DFT results

Na2InI3 [Immm] | SCAN | V/N 36.7 Å^3/atom
Ti2AgPdGa2 [P-6m2] | TM | mean density of states in a window of roughly ±0.2 eV centred on EF 0.767 states/eV per atom